1. MgPd2Sn2 (P-4m2): PBEsol density 6.80 g/cm^3, electronic density of states at the Fermi level N(E_F) 0.50 per eV per atom
2. MoReO₄F₂ (P4/mmm, #123): r2SCAN+rVV10 calculated E_gap 0.00 eV
3. LuZnSi (P6̄m2, #187): r2SCAN+rVV10, for the best-conducting or the mean polarisation photon energy at which the imaginary part of the interband dielectric function reaches 1 (highest-conductivity polarization or polarization average) 0.85 eV, energy ħω_pl of the lowest plasma resonance (highest-conductivity or mean polarisation) 15.75 eV
4. TlAlO2 (Pnma): r2SCAN, averaged at 300 K average hole effective mass 2.60 m0
5. La2Ru2I (P63/mmc): r2SCAN+rVV10 density 7.05 g/cm^3, energy relative to competing phases 1 meV per atom, cohesive energy 5.35 eV atom⁻¹, electronic density of states at the Fermi level N(E_F) 0.31 per eV per atom
6. Mg2WTe2Cl4 (P3m1): r2SCAN+rVV10 magnetization M 0.00 Bohr magnetons per atom
7. LiAu3O2 (Ibam): HSE06 atomic volume 14.6 Å³/atom
8. Th₅Si₄Te₃ (R3m, #160): r2SCAN atomic volume 26.4 Å³/atom
9. Ru₂Al₂Si (I4/mmm, #139): r2SCAN formation energy per atom -0.67 eV atom⁻¹
10. Sc₅MgRuRh (Cm, #8): a learned potential, on a structure that the potential relaxed and DFT didn't MLIP-relaxed volume (no DFT relaxation) 20.28 Å³/atom, formation energy from a machine-learning potential on its own relaxed structure without DFT relaxation -0.399 eV atom⁻¹, MLIP energy above competing phases (MLIP-relaxed structure, no DFT relaxation) 66 meV per atom
11. BiInSe2I (R3m), gap: HSE06, wavelength: 589, thickness: 500: r2SCAN+rVV10 with independent particles and HSE06's gap IPA optical dielectric constant 9.14
12. ThGeSe (I4/mmm): PBEsol ratio of the resistivity along the least conductive direction to that along the most conductive 4.47, minimum eigenvalue of the electron-phonon resistivity tensor ρ_e-ph at 300 K 20.73 uOhm cm, 300 K nanowire resistivity for a square cross section 8 nm on a side 46.4 uOhm cm, τ_Drude(300 K) 10.7 fs, unscreened plasma energy ħω_p calculated with the PBEsol functional 4.04 eV, ρ_ph(77 K) from Ziman's resistivity formula 5.81 uOhm cm
13. In₂TeBr (R3̄m, #166): r2SCAN minimum ħω_p over polarizations 3.47 eV, solar-weighted absorptance of a planar surface 60 %, localised surface plasmon Q factor (−ε_1/ε_2) for 633 nm light 0.00, optical reflectivity at a wavelength of 633 nm 27 %
14. TaOI2 (Pmma): r2SCAN+rVV10 formation energy per atom -1.47 eV atom⁻¹
15. Rb₂K₂CdP₂ (R3̄m, #166): HSE06 calculated smallest valence-to-conduction band separation at the same k-point 1.52 eV
16. BaPbGa4O8 (Imm2): HSE06 magnetization M 0.00 Bohr magnetons per atom